DFT results

When single Li atom on freestanding single-vacancy (SV) graphene, one C atom removed (at its final position after adsorption) is calculated with r2SCAN+rVV10, the Li Bader charge is 0.91 e, the Hirshfeld magnetic moment of Li is 0.02 μ_B, the net spin moment is 1 μ_B and the closest Li–C distance is 2.08 Å.
When Li at an Ta site in a-Ta50Si20N30 (site average) is calculated with r2SCAN meta-GGA (remark: a learned potential made the glass), the Li Bader charge is 0.86 e, the Li Bader volume is 3.2 Å^3, the μ(Li) is 0.0 μ_B and the nearest-neighbor distance of Li is 2.07 Å.